Calculated properties

We ran r2SCAN+rVV10 on a free-standing (011) film of 8 cation layers cut from polar orthorhombic (Pca21) Hf0.5Zr0.5O2 (polar axis c, Hf and Zr in alternate planes, at -1.5% biaxial strain, with 1 × (OH⁻ added on the positive face and H⁺ added on the negative face) per 36 Å² cell) (remark: not checked against measurements) and found that its mean cation Bader charge in cation layer 7 (counted from the polarization's positive face) is 2.68 e and its mean cation Bader charge in cation layer 8 (counted from the polarization's positive face) is 2.62 e.
We ran r2SCAN+rVV10 on a freestanding (101)-oriented ZrO2 thin film 8 cation layers thick, cut from the ferroelectric orthorhombic Pca2_1 phase (polar axis c, with 3 × (O replaced by NH) on each face per 37 Å² cell, faces named by its polarization as cut) (remark: not checked against measurements; the film left that phase as it relaxed, and what it became depends on the search) and found that its mean cation Bader charge in cation layer 7 (counted from the polarization's positive face) is 2.60 e and its mean cation Bader charge in cation layer 8 (counted from the polarization's positive face) is 2.54 e.
When a freestanding (101)-oriented HfO2 thin film 8 cation layers thick, cut from the ferroelectric orthorhombic Pca2_1 phase (polar axis c, with 1 × (F⁻ added on the positive face and O replaced by F on the negative face) per 36 Å² cell) is calculated with r2SCAN+rVV10 (remark: not checked against measurements), the mean cation Bader charge in cation layer 7 (counted from the polarization's positive face) is 2.66 e and the mean cation Bader charge in cation layer 8 (counted from the polarization's positive face) is 2.62 e.